We ran DFT-HSE06 on Pd4HfLu3 (#8) (under uniaxial strain of +1.6% in the [001] direction) (remark: without LO-TO splitting) and found that its maximum zone-center phonon frequency (no LO-TO splitting) is 155 cm^-1.
We ran rVV10 on HfZrPtTe6 (P3m1) (remark: without LO-TO splitting) and found that its maximum zone-center phonon frequency (no LO-TO splitting) is 208 cm^-1.
We ran HSE03 on In4NP2Sb (#115) (remark: without LO-TO splitting) and found that its maximum zone-center phonon frequency (no LO-TO splitting) is 389 cm^-1.
We ran DFT-PBEsol on HgZn2CdSSe3 (Cm) (+1.5% biaxial strain in the (001) plane) (remark: without LO-TO splitting) and found that its maximum zone-center phonon frequency (no LO-TO splitting) is 264 cm^-1.
When Sr6SiO8 (Fm-3m) is calculated with rigid-ion Morse (force field) (remark: without LO-TO splitting), the maximum zone-center phonon frequency (no LO-TO splitting) is 636 cm^-1.
When Ta3Cr (P4/mmm) (+1% biaxial strain in the (100) plane) is calculated with DFT-r2SCAN (remark: without LO-TO splitting), the maximum zone-center phonon frequency (no LO-TO splitting) is 256 cm^-1.
We ran DFT-HSE06 on LiPt2B (#164) (remark: without LO-TO splitting) and found that its maximum zone-center phonon frequency (no LO-TO splitting) is 476 cm^-1.
When Cu2CaSiAs (#107) is calculated with DFT-PBEsol (remark: without LO-TO splitting), the maximum zone-center phonon frequency (no LO-TO splitting) is 373 cm^-1.
When Zn3Pd6Mo2Cr (#65) is calculated with SevenNet-l3i5 (machine-learned potential) (remark: not the ground state; doubtful: it relaxed to a cell whose proportions differ from the given one's by over 8%; without LO-TO splitting), the maximum zone-center phonon frequency (no LO-TO splitting) is 219 cm^-1.
We ran DFT-r2SCAN on AlWO4 (#65) (remark: without LO-TO splitting) and found that its maximum zone-center phonon frequency (no LO-TO splitting) is 890 cm^-1.
When AgKO2 (#15) is calculated with DFT-r2SCAN (remark: without LO-TO splitting), the maximum zone-center phonon frequency (no LO-TO splitting) is 596 cm^-1.
We ran DFT-HSE06 on Ca2Cu2BiAs (P-6m2) (remark: without LO-TO splitting) and found that its maximum zone-center phonon frequency (no LO-TO splitting) is 229 cm^-1.